Simulation summary

r2SCAN meta-GGA run on substitutional Cl on the Al site at the Σ5(310)[001] symmetric tilt grain boundary of CsCl-type NiAl, 1.29 solute atoms per nm² finished: shortest chlorine-nickel distance = 2.20 angstrom, shortest chlorine-aluminum distance = 2.32 angstrom, Δδ_n (normal expansion, relative to clean GB) = 0.04 angstrom
r2SCAN meta-GGA run on Cl substituting for Si at the (011) twin boundary in MnP-type NiSi, 3.01 solute atoms per nm² finished: shortest chlorine-nickel distance = 2.25 angstrom, Bader charge of the Cl solute = -0.58 e, Δδ_n (normal expansion, relative to clean GB) = 0.18 angstrom